Calculations on an N vacancy near the interface of Si3N4 on the polar faces of GaN (1.4 Å into the GaN from interface 1, the Ga face, (0001), of GaN against Si3N4) with HISS (remark: one site in one model; a metastable level in HSE06; the defect moves or rebonds away from this site; the same calculation in HSE06 missed its lab check) yield a thermodynamic charge-state transition energy (0/-1) from the valence band top of GaN of 2.59 eV. Calculations on an interstitial O atom near the interface of SiO2 with GaN(1-100) (in a-SiO2, 0.7 Å from interface 1, bonded to 2 Ga + 1 Si for q = +2 and 1 Ga + 1 Si for q = -2) with hybrid DFT (HSE06) (remark: one site in one model; includes a wider rearrangement of the stack; the defect moves or rebonds away from this site; this method missed its lab check) yield a thermodynamic charge-state transition energy (+2/+1) from the valence band top of GaN of 0.98 eV, an EC − Et (+2/+1, GaN) of 2.23 eV, a +2/+1 CTL referenced to the VBM of amorphous SiO2 of 1.89 eV, a (+2/+1) charge transition level below the CBM of amorphous SiO2 of 5.58 eV, a thermodynamic charge-state transition energy (+1/0) from the valence band top of GaN of 1.02 eV and an EC − Et (+1/0, GaN) of 2.19 eV. Calculations on V_Ga close to the coherent Al0.5Ga0.5N/GaN(0001) heterointerface, Al0.5Ga0.5N strained to GaN (4.1 Å into Al0.5Ga0.5N from interface 1, Ga-face (0001) GaN against Al0.5Ga0.5N, site bonded to 4 N) with TASK (remark: one site in one model; a metastable level in HSE06; the defect moves or rebonds away from this site; the same calculation in HSE06 missed its lab check) yield a thermodynamic charge-state transition energy (+3/+2) from the valence band top of GaN of 0.45 eV. Calculations on V_Ga close to the coherent Al0.25Ga0.75N/GaN(0001) heterointerface, Al0.25Ga0.75N strained to GaN (3.5 Å into Al0.25Ga0.75N from interface 2, N-face GaN (000-1) / Al0.25Ga0.75N, 4-fold N coordination) with HISS (remark: one site in one model; the defect moves or rebonds away from this site; includes a wider rearrangement of the stack; the same calculation in HSE06 missed its lab check) yield a thermodynamic charge-state transition energy (+4/+3) from the valence band top of GaN of 0.43 eV and a thermodynamic charge-state transition energy (+3/0) from the valence band top of GaN of 0.94 eV. With hybrid DFT (HSE06), we obtain for a near-interface Ga vacancy, HfO2 on (0001) GaN (6.1-Å depth in GaN relative to interface 1, (0001) (Ga-polar) GaN face adjoining HfO2, bonded to 4 N atoms) (remark: one site in one model; this method missed its lab check) a thermodynamic charge-state transition energy (0/-1) from the valence band top of GaN of 1.38 eV, an EC − Et (0/-1, GaN) of 1.83 eV, a 0/-1 CTL referenced to the VBM of amorphous HfO2 of 2.50 eV and a (0/-1) charge transition level below the CBM of amorphous HfO2 of 3.05 eV.